With AM05, we obtain for Co4Al3GaGe4 [I4mm] a D(E) averaged from about 0.4 eV below to about 0.4 eV above E_F of 0.507 states/eV per atom, a spin polarization P close to the Fermi level of 5.77 % and a highest spin moment of any atom of 0.360 Bohr magnetons.